Calculated properties

Crystal; Space group; Functional; Static dielectric constant ε_0
La2MgZrO6; P21/c; r2SCAN meta-GGA; 27.5